DFT results

1. Ga2 Ge1 Na2 S6 (space group Fdd2): rVV10 formation enthalpy -0.84 eV/atom
2. zinc blende GaP: vdW-DF-cx formation enthalpy -0.40 eV/atom; vs experiment: formation enthalpy -24.4 kcal/mol (sphalerite, 298 K, dissociation pressure)